Simulation summary

Q: What does HISS give for a neutral Mg vacancy in Ca2Mg3Ga (space group R-3m) (24-atom cell)?
A: The N(E) within ~0.4 eV of E<sub>F</sub> is 0.491 states/eV per atom.

Q: What does HSE06 give for the point defect Ga<sub>Sn</sub> (3-fold site) in rhombohedral SnSTe (space group R3m) (1 in every 8 substituted)?
A: The N(E) within ~0.4 eV of E<sub>F</sub> is 0.214 states/eV per atom.

Task: estimate the r2SCAN result for trigonal Si<sub>4</sub>GeSn<sub>3</sub> (space group P3m1).
Answer: N(E) within ~0.4 eV of E<sub>F</sub> 0.033 states/eV per atom

Q: What does r2SCAN-L give for the neutral point defect V<sub>B</sub> in rhombohedral CaB<sub>2</sub>NbO<sub>6</sub> (space group R-3) (40 atoms/cell)?
A: The N(E) within ~0.4 eV of E<sub>F</sub> is 0.385 states/eV per atom.

Q: What does r2SCAN+rVV10+SOC give for rhombohedral WTaTi<sub>3</sub>C<sub>5</sub> (space group R3m)?
A: The N(E) within ~0.4 eV of E<sub>F</sub> is 0.284 states/eV per atom.

Task: estimate the r2SCAN result for the neutral point defect V<sub>Te</sub> (site 1 of 3) in triclinic Sc<sub>5</sub>SbTe<sub>5</sub> (space group P-1) (33 atoms/cell).
Answer: N(E) within ~0.4 eV of E<sub>F</sub> 0.581 states/eV per atom

Q: What does r2SCAN give for a neutral Al vacancy in LaIrAl (space group Pnma) (24-atom cell)?
A: The N(E) within ~0.4 eV of E<sub>F</sub> is 0.591 states/eV per atom.

Task: estimate the HSE06 result for a neutral Pt vacancy in ScTi2PtN (space group I4/mcm) (30-atom cell).
Answer: N(E) within ~0.4 eV of E<sub>F</sub> 0.322 states/eV per atom

Q: What does HISS give for the neutral point defect Mo<sub>Zr</sub> (site 2 of 2) in triclinic Mo<sub>2</sub>TiZr<sub>3</sub>N<sub>6</sub> (space group P-1) (36 atoms/cell)?
A: The N(E) within ~0.4 eV of E<sub>F</sub> is 0.243 states/eV per atom.

Task: estimate the r2SCAN result for triclinic Ni<sub>4</sub>Zr<sub>12</sub>Si<sub>11</sub>Ge (space group P1).
Answer: N(E) within ~0.4 eV of E<sub>F</sub> 0.464 states/eV per atom

Q: What does r2SCAN give for the point defect Ti<sub>Sc</sub> in tetragonal GaRuZrSc (space group P4mm) (1 in every 8 substituted)?
A: The N(E) within ~0.4 eV of E<sub>F</sub> is 0.406 states/eV per atom.

Task: estimate the PBEsol result for a neutral Zn vacancy (site 1 of 3) in Ba2Pt3PdZn4 (space group P-4m2) (30-atom cell).
Answer: N(E) within ~0.4 eV of E<sub>F</sub> 0.299 states/eV per atom

Q: What does r2SCAN-L give for monoclinic Al<sub>4</sub>Mg<sub>8</sub>Ca (space group C2/m)?
A: The N(E) within ~0.4 eV of E<sub>F</sub> is 0.395 states/eV per atom.

Q: What does WC give for a neutral Na vacancy in Na2RuF6 (space group P-31m) (27-atom cell)?
A: The N(E) within ~0.4 eV of E<sub>F</sub> is 0.451 states/eV per atom, the spin polarization near the Fermi level is -99.86 %, the net spin magnetisation per cell is 7 μ_B and the maximum local spin moment is 1.635 μ_B.

Q: What does HSE06 give for the point defect Fe<sub>Rh</sub> (site 1 of 2) in orthorhombic RhNb (space group Pmma) (1 in every 12 substituted)?
A: The N(E) within ~0.4 eV of E<sub>F</sub> is 0.713 states/eV per atom.

Task: estimate the PBEsol result for WVO4 (space group Pbcn) (remark: not the ground state).
Answer: N(E) within ~0.4 eV of E<sub>F</sub> 0.521 states/eV per atom, spin polarization near the Fermi level -1.53 % and maximum local spin moment 1.104 μ_B